| Crystal | Space group | Case | Functional | Remark | Result |
|---|---|---|---|---|---|
| amorphous In-Ga oxide (In:Ga = 1:5) | - | O atom (bonded to 3 Ga; 3.11 Å from the defect) at an O vacancy (charge 0; the missing O was bonded to 3 Ga; nearest metals Ga at 1.5 Å, Ga at 1.6 Å, Ga at 2.2 Å, Ga at 3.5 Å and Ga at 3.9 Å) | r²SCAN | not checked against measurements; a learned potential made the glass; with the core hole its sign may differ | initial-state oxygen 1s core-electron binding energy minus its mean value in the film without defects -0.64 eV; initial-state O 1s core-level shift (CLS) from the same atom's binding energy in the pristine structure -0.42 eV |
| amorphous oxide with a metal composition of In:Ga:Zn = 2:1:1 | - | O atom (bonded to 2 In and 2 Zn; 2.43 Å from the defect) at interstitial H (charge -1; as H on metal; nearest metals Zn at 1.7 Å, Zn at 1.8 Å, In at 2.1 Å, In at 3.1 Å and In at 3.3 Å) | HSE06 on r²SCAN geometries | such values missed their lab check; a learned potential made the glass; usually not the lowest form at this charge | ¹⁷O C_Q 1.87 MHz |
| silicon (100) surface in the 2×1 reconstruction with one fluorine atom bonded to each dimer atom | - | O atom (in CO; bonded to C) of reacted CO (inserted into a surface Si-Si bond), coverage 0.85 per nm² | PBEsol ΔSCF on r²SCAN+rVV10 geometries | other products may be lower; less sure, as electrons probably drifted into a level that the hole pulls down | O 1s BE (vs. E_vac of the adsorbate-free surface, one-point calibration to experiment) 536.99 eV |
| InN(0001) with co-adsorbed H on surrounding sites | - | reaction NH3(g) + CH3* → NH2* + CH4(g) (exchange with a surface group; the molecule's H atom bonds to the surface group's C atom, and the rest of the molecule stays on the surface) at a surface In atom, H on three top atoms in four, a neighbouring In bears H, 1.30 nm² cell | rev-vdW-DF2//r²SCAN+rVV10 | not checked against measurements | Ea from the adsorbed state 1.36 eV; ΔE‡ measured from the infinitely separated reactants -0.05 eV; ΔE‡_rev (adsorbed products) 0.98 eV |
| 3C-SiC | F4̄3m | Clᵢ center | r²SCAN | - | shortest Cl–C bond length, q = +1 1.67 Å; shortest Cl–C bond length, q = 0 1.68 Å |
| Al₅Mo | R3̄c | stoichiometric crystal | RPBE + transition-state theory with r²SCAN vibrations | the same calculation in r2SCAN missed its lab check on diffusion in compounds; a lower path may exist | Arrhenius activation energy of the c-axis mass-transport diffusion coefficient of Mo (not the tracer coefficient) at 300 °C 4.99 eV; log₁₀ of the c-axis Mo diffusivity for net mass transport (not the tracer diffusivity) in cm²/s at 100 °C -65.5; log₁₀ of the c-axis Mo diffusivity for net mass transport (not the tracer diffusivity) in cm²/s at 300 °C -42.0; log₁₀ of the c-axis Mo diffusivity for net mass transport (not the tracer diffusivity) in cm²/s at 400 °C -35.5 |
| clean TiO₂ anatase (101) | - | ordered monolayer of the carboxylic acid C13H10O2 (R-COOH → RCOO* + H*, R = biphenyl-4-yl, H* on a surface anion), 2.58 molecules per nm², 1 per cell | rev-vdW-DF2 | not checked against measurements | grafting energy per molecule from the vapour onto the ungrafted surface (favourable when negative) -1.78 eV; reaction energy per unit area relative to the uncoated surface and gas-phase molecules (negative = favorable) -4.6 eV/nm² |
| SiO₂ on 4H-SiC(0001) and (000-1) | - | added N atom (bonded to 3 Si at 1.71 to 1.76 Å; 4.1 Å into the 4H-SiC from the interface at the Si face (0001) of 4H-SiC) at a C vacancy with 3 N in place of 3 Si beside it (charge -3; 3.8 Å into the 4H-SiC from the interface at the Si face (0001) of 4H-SiC) in a stack | r²SCAN ΔSCF on HSE06 geometries | atoms' shifts narrowly missed their lab check; one small model of the interface; includes a wider rearrangement of the stack; atoms move off their sites | XPS binding energy of N 1s with respect to the valence band edge of 4H-SiC, calibrated to a single experimental line 394.87 eV |
| Rh | Fm-3m | W on Rh's site at the 1/2⟨110⟩ 60° dislocation, Burgers vector 1/2⟨110⟩, line along ⟨110⟩, glide plane (111), one defect per 8.0 Å of line | GGA-PBEsol | - | dNN(W) at the dislocation core 2.61 Å; Loewdin partial charge of the tungsten atom at the dislocation core 0.31 e; distance from the dislocation core center to the most stable site 3.6 Å; percentage excess in Voronoi volume at its preferred site in the pristine core 4.0 % |
| amorphous oxide with a metal composition of In:Ga:Zn = 1:1:2 | - | O atom (bonded to 2 In and 1 Ga; 3.30 Å from the defect) at an O vacancy holding one H (charge +1; as H on metal; the missing O was bonded to 1 In and 3 Zn; nearest metals Zn at 1.8 Å, In at 2.1 Å, Zn at 2.3 Å, Zn at 2.5 Å and Zn at 3.6 Å) | HSE06 on r²SCAN geometries | such values missed their lab check; a learned potential made the glass | ¹⁷O C_Q 6.30 MHz |
| elementary step TiCl₃* → TiCl₂* + Cl* on the Al-terminated (110) surface of γ-TiAl | - | - | RPBE//rev-vdW-DF2 | may include the slab's own magnetism | transition-state energy relative to the adsorbed reactant 0.34 eV |
| amorphous indium gallium oxide with an atomic In:Ga ratio of 2:1 | - | nearest metal to an H on metal at an O vacancy holding one H (charge +1) | HSE06 ΔSCF on r²SCAN geometries | not checked against measurements; a learned potential made the glass; without the cell's charged background, about 0.2 eV higher per unit of positive charge; some sites include a lasting rearrangement of the glass | In 3d XPS binding-energy shift from the element's average in the defect-free film (mean over 4 In-occupied sites) 0.08 eV; lowest In 3d binding energy shift among 4 In sites with respect to the In average in the defect-free film -0.35 eV; ΔBE(In 3d) relative to the In mean in the defect-free film (max of 4 In sites) 0.47 eV |
| the aqueous equilibrium C7H7N2⁺ ⇌ C7H6N2 + H⁺ | - | ligand, in any protonation state: benzimidazole | r²SCAN-D4/SMD//B3LYP-D4 with no outer waters and a literature proton hydration energy | the same calculation in ωB97M-V/SMD missed its lab check; the method's mean absolute error on like measurements is 3.4 log units | −log Ka at 25 °C 4.3 |
| one Al atom on free-standing monolayer 1H-MoS2 with one S vacancy in the upper face, at 2% biaxial tension | - | where it lands from above | r²SCAN+rVV10 | this method missed its lab check | height relative to the layer mid-plane (negative below) 1.99 Å |
| isolated Ni atom on defective free-standing ML GaSe (one V_Se, upper face) | - | where it lands from above | r²SCAN+rVV10 | this method missed its lab check | height relative to the layer mid-plane (negative below) 2.45 Å |
| amorphous Si3N4 with 4.3 NH2 and 4.3 NH per nm² | - | reaction N-H* + Ru(EtCp)2 → N-Ru(EtCp)* + EtCpH (Ru(EtCp)2 = bis(ethylcyclopentadienyl)ruthenium) at a full inhibitor layer of CF3COOH (bound by CF3COOH + NH2* → C2O2F3* + NH3; 3.4 per nm²), less one molecule per cell,, 1.16 nm² cell, gas at 10 Pa | transition-state theory on r²SCAN+rVV10 | not checked against measurements; its edge-sharing tetrahedra may be unusually reactive; one patch of a glass that a learned potential made; the slab has a lower form; with estimated vibrations | Ea(from adsorbed state, 250 °C) in the Arrhenius rate law 2.87 eV; lg(A/s⁻¹) for the forward reaction of the adsorbed reactant, T = 250 °C 12.9; log10 k_fwd (k_fwd in s⁻¹, adsorbed reactant) at 250 °C -14.7; base-10 logarithm of the reverse rate coefficient in s⁻¹ at 250 °C 7.7; kB T² d ln k_des/dT for the gaseous product at 250 °C 0.93 eV; log10 of the product desorption prefactor in s⁻¹ (250 °C) 18.4 |
| cyclo[C(CHC)CHCCHCHCH]_ad + O_ad → cyclo[C(CHC)CCCHCHCH]_ad + OH_ad on the (0001) surface of Ru | - | - | r²SCAN+rVV10//rev-vdW-DF2 | the same calculation in rev-vdW-DF2 missed its lab check; a much lower path may exist | activation energy relative to the separately adsorbed reactants 2.32 eV |
| α-cristobalite SiO2(101) with 4.9 F per nm², after replacing 1.2 O per nm² by 2 F each | - | reaction O(surface) + 2 HF(g) → 2 F(surface) + H2O(g), 1.63 nm² cell | RPBE//r²SCAN+rVV10 | not checked against measurements | cumulative average reaction energy up to this coverage, starting from zero -0.67 eV; mean energy change of the reaction on going from 0.6 nm⁻² to this coverage -0.71 eV |
| HfO2/SiO2 on Si(001) | - | Si dangling bond (backed by three Si) (charge 0; spin moment 1 μB; 0.6 Å into the Si from the Si/SiO2 interface at the channel's upper face; nearest its centre are Si at 0.0 Å, Si at 2.3 Å and Si at 2.4 Å) in a stack | PBEsol on HSE06 geometries | atoms' shifts narrowly missed their lab check; one small model of the interface | defect-induced initial-state Si 2p core-level shift for one atom 3.7 Å from the defect center 0.01 eV; defect-induced initial-state Si 2p core-level shift for one atom 3.8 Å from the defect center 0.00 eV; defect-induced initial-state Si 2p core-level shift for one atom 3.9 Å from the defect center 0.02 eV; defect-induced initial-state O 1s core-level shift for one atom 4.0 Å from the defect center 0.01 eV; change in Si 2p binding energy on introducing the defect (initial-state model, 4-atom average at 4.1 Å from the defect centre) 0.01 eV; defect-induced initial-state O 1s core-level shift for one atom 4.1 Å from the defect center 0.00 eV |
| Al | Fm3̄m | in tension along [111], other stresses relaxed | r²SCAN | - | spacing of the Al-Al neighbours stretched most by the load at 12.5% strain in tension 3.040 Å; spacing of the Al-Al neighbours stretched most by the load at 15% strain in tension 3.087 Å |
| InP | - | Ga_P center, net spin 1 μB at charge -1 and 0 μB at charge -2 | HSE06 | such energies were too low in their lab check | E_abs for electron photoemission to the conduction band from q = -2 (vertical) 0.50 eV; vertical emission energy for radiative capture of a hole by the defect in charge state -2 0.85 eV |
| clean (111) facet of Cu | - | reaction [C4H9O3P]H* + Ru(EtCp)2 → [C4H9O3P]Ru(EtCp)* + EtCpH (Ru(EtCp)2 = bis(ethylcyclopentadienyl)ruthenium) at a full inhibitor layer of butylphosphonic acid (bound by BuPO3H2 → PC4H10O3* + ½ H2; 5.4 per nm²), less one molecule per cell,, 1.48 nm² cell, gas at 10 Pa | transition-state theory on rev-vdW-DF2//r²SCAN+rVV10 | not checked against measurements; no saddle was found; the products lie above the transition state; the reference layer relaxed to a lower form; with estimated vibrations | log₁₀ of the net reaction rate per surface site (s⁻¹) at 150 °C, side reactions ignored -32.3; log₁₀ of the net reaction rate per surface site (s⁻¹) at 250 °C, side reactions ignored -25.9; log₁₀ of the net reaction rate per surface site (s⁻¹) at 350 °C, side reactions ignored -21.5 |
| clean GaN(101̄0) | - | etch step Br2(g) → Br (on 1 Ga) + Br (on 1 N) (Br2 breaking its Br-Br bond), 0.99 nm² cell | r²SCAN+rVV10 | - | ΔZPE‡ (relative to the adsorbed state) 0.00 eV; zero-point energy correction to the TS energy with respect to the isolated reactants 0.02 eV; ZPE correction to the reactant adsorption energy 0.02 eV; ZPE(product) − ZPE(separated reactants) 0.02 eV |
| isolated neutral Ca–Cr atom pair | - | lowest electronic state found, relative to the separate atoms | scalar-relativistic CCSD(T) | not checked against measurements | interaction potential at an internuclear distance of 0.25 Å 5735.0 eV; interaction potential at an internuclear distance of 0.3 Å 3744.6 eV; interaction potential at an internuclear distance of 0.35 Å 2519.6 eV; interaction potential at an internuclear distance of 0.4 Å 1752.1 eV; interaction potential at an internuclear distance of 0.45 Å 1263.1 eV; interaction potential at an internuclear distance of 0.5 Å 940.7 eV |